Calculated properties

According to r²SCAN+rVV10, TbH2Br in R-3m (at 300 K) has a frequency below which heat is carried in 100 nm grains (50%) of 79 cm-1 and a frequency below which heat is carried in 100 nm grains (90%) of 161 cm-1.

According to r²SCAN+rVV10, SmSI in #166 (temperature: 300 K) has a frequency below which heat is carried in 100 nm grains (50%) of 45 cm-1 and a frequency below which heat is carried in 100 nm grains (90%) of 107 cm-1.

According to r2SCAN meta-GGA, hauerite (manganese disulfide) (temperature: 600 K) has a frequency below which heat is carried in 100 nm grains (50%) of 75 cm-1 and a frequency below which heat is carried in 100 nm grains (90%) of 169 cm-1.

According to r2SCAN meta-GGA, ZnAl₂Se₂S₂ in #5 (temperature: 300 K) has a frequency below which heat is carried in 100 nm grains (50%) of 60 cm-1 and a frequency below which heat is carried in 100 nm grains (90%) of 132 cm-1.

According to r²SCAN+rVV10, BaAu₂SnS₄ in #20 (temperature: 600 K) has a frequency below which heat is carried in 100 nm grains (50%) of 30 cm-1 and a frequency below which heat is carried in 100 nm grains (90%) of 68 cm-1.

At the r²SCAN+U level, beta-BaV₂(P₂O₇)₂ (temperature: 600 K) shows a frequency below which heat is carried in 100 nm grains (50%) of 93 cm-1 and a frequency below which heat is carried in 100 nm grains (90%) of 379 cm-1.

At the r²SCAN+rVV10 level, monoclinic MnSb₂S₄ (temperature: 300 K) shows a frequency below which heat is carried in 100 nm grains (50%) of 44 cm-1 and a frequency below which heat is carried in 100 nm grains (90%) of 147 cm-1.

According to r2SCAN meta-GGA, Zr₅Ge₄ in #92 (temperature: 600 K) has a frequency below which heat is carried in 100 nm grains (50%) of 67 cm-1 and a frequency below which heat is carried in 100 nm grains (90%) of 172 cm-1.

At the r²SCAN+rVV10 level, RbLaS₂ in #166 (temperature: 600 K) shows a frequency below which heat is carried in 100 nm grains (50%) of 56 cm-1 and a frequency below which heat is carried in 100 nm grains (90%) of 115 cm-1.

At the r2SCAN meta-GGA level, LiMgAlH6 in P321 (at 300 K) shows a frequency below which heat is carried in 100 nm grains (50%) of 105 cm-1 and a frequency below which heat is carried in 100 nm grains (90%) of 203 cm-1.

According to r2SCAN meta-GGA, Cu₃CrSe₄ in #215 (temperature: 300 K) has a frequency below which heat is carried in 100 nm grains (50%) of 39 cm-1 and a frequency below which heat is carried in 100 nm grains (90%) of 79 cm-1.

At the r²SCAN+U level, double perovskite La₂NiTiO₆ (temperature: 600 K) shows a frequency below which heat is carried in 100 nm grains (50%) of 61 cm-1 and a frequency below which heat is carried in 100 nm grains (90%) of 232 cm-1.

At the r2SCAN meta-GGA level, LaIrO₃ in #62 (temperature: 300 K) shows a frequency below which heat is carried in 100 nm grains (50%) of 79 cm-1 and a frequency below which heat is carried in 100 nm grains (90%) of 186 cm-1.

According to r²SCAN+rVV10, TeSe2 in C2 (at 600 K) has a frequency below which heat is carried in 100 nm grains (50%) of 38 cm-1 and a frequency below which heat is carried in 100 nm grains (90%) of 86 cm-1.

At the r2SCAN meta-GGA level, Y₂AgAuO₄ in #187 (temperature: 600 K) shows a frequency below which heat is carried in 100 nm grains (50%) of 79 cm-1 and a frequency below which heat is carried in 100 nm grains (90%) of 228 cm-1.

According to r²SCAN+U, KV(SO₄)₂ in #148 (temperature: 300 K) has a frequency below which heat is carried in 100 nm grains (50%) of 86 cm-1 and a frequency below which heat is carried in 100 nm grains (90%) of 337 cm-1.

At the r2SCAN meta-GGA level, TiSn(PO₄)₂ in #11 (temperature: 300 K) shows a frequency below which heat is carried in 100 nm grains (50%) of 78 cm-1 and a frequency below which heat is carried in 100 nm grains (90%) of 321 cm-1.

According to r²SCAN+rVV10, Ba3Al2As4 in Pnma (at 300 K) has a frequency below which heat is carried in 100 nm grains (50%) of 35 cm-1 and a frequency below which heat is carried in 100 nm grains (90%) of 131 cm-1.

According to r²SCAN+U, MgNi₂IrO₆ in #146 (temperature: 600 K) has a frequency below which heat is carried in 100 nm grains (50%) of 86 cm-1 and a frequency below which heat is carried in 100 nm grains (90%) of 149 cm-1.

According to r²SCAN+U+rVV10, CoMn3O8 in R-3m (at 300 K) has a frequency below which heat is carried in 100 nm grains (50%) of 170 cm-1 and a frequency below which heat is carried in 100 nm grains (90%) of 325 cm-1.

According to r²SCAN+rVV10, Sr3Si2As4 in C2/c (at 300 K) has a frequency below which heat is carried in 100 nm grains (50%) of 60 cm-1 and a frequency below which heat is carried in 100 nm grains (90%) of 124 cm-1.

According to r2SCAN meta-GGA, Ba₂GeN₂ in #64 (temperature: 300 K) has a frequency below which heat is carried in 100 nm grains (50%) of 43 cm-1 and a frequency below which heat is carried in 100 nm grains (90%) of 215 cm-1.

At the r2SCAN meta-GGA level, neodymium oxyselenide in #164 (temperature: 600 K) shows a frequency below which heat is carried in 100 nm grains (50%) of 85 cm-1 and a frequency below which heat is carried in 100 nm grains (90%) of 138 cm-1.

At the r2SCAN meta-GGA level, Y2Be2SiO7 in P-421m (at 300 K) shows a frequency below which heat is carried in 100 nm grains (50%) of 94 cm-1 and a frequency below which heat is carried in 100 nm grains (90%) of 335 cm-1.